DFT results

revPBE run on CrSb (P63/mmc), starting from the wurtzite structure finished: N(E) within ~0.4 eV of EF = 0.505 states/eV per atom, degree of spin polarisation around EF = 74.14 %, largest atomic spin magnetic moment = 3.152 μB [experiment: CrSb (hexagonal, P63/mmc): ordered moment = 2.7 μB (for Cr, neutron diffraction)]
PBE+D3(BJ) run on Ca3NCl3 (Pm-3m), P = 0.5 GPa finished: average volume per atom = 21.6 A^3/atom